1. Cs2SnF6 (P-3m1): PET-MAD-S 1.6 (machine-learned potential) atomic volume 19.1 Å³/atom
2. GeC5 (P3m1), (11-20) surface, 8.3 Å film: DFT (PBEsol) surface energy γ 0.58 J m-2
3. Hf2ZrTi2S10 (C2), sheet, 1 layer: PBE+D3(BJ) ionization energy 6.12 eV
4. PbCdSeTe (R3m), (11-20) face, thickness t = 6.5 Å: HSE06@PBE EA 3.15 eV
5. TaSi3C4 (P3m1), (11-20) face, thickness t = 6.3 Å: SevenNet-0 (machine-learned potential) surface energy γ 2.34 J m-2
6. Sn3S4Se2 (C2/m): SevenNet-0+D3(BJ) (machine-learned potential) lowest Γ-point phonon frequency excluding acoustic modes (imaginary reported as negative) 33.58 cm-1
7. HZO (Pc), (010) face, thickness t = 10.1 Å: PBE+rVV10L ionization energy 7.08 eV
8. Mg2AsI (R3m), (11-20) face, thickness t = 11.0 Å: PBE+D3(BJ) ionization energy 5.05 eV
9. PbSn2SSe2 (P3m1), substitutional Bi impurity at the Sn site (Bi_Sn) (next to 3 S and 3 Se), x_Bi = 25%: DFT (PBEsol) calculated energy gap between occupied and unoccupied states 0.000 eV
10. TiMoRe2 (Fm-3m), (110) surface, 11.0 Å film: DFT (PBEsol) (remark: doubtful: it includes the strain energy of another functional's geometry) surface energy γ 3.33 J m-2
11. tin carbide (R3m), neutral Sn vacancy defect (Vac_Sn) (site 4 of 4), 32-atom cell, C-rich growth conditions: DFT (PBEsol) formation energy E_f 5.94 eV
12. TaNbCN (P3m1), neutral C-on-N antisite (C_N) (next to 3 Nb and 3 Ta), 32-site supercell, all Δμ = 0 relative to the elemental phases: PET-OMAD-S (machine-learned potential) formation energy E_f 1.20 eV